r2SCAN meta-GGA gives Ti on Zn's site next to a vacancy of Zn in zinc-blende ZnS in F-43m (in the lowest form on its migration path) (remark: a rival form or path lies close; not checked against measurements) a relaxation volume (charge 0) of -1.4 Å³.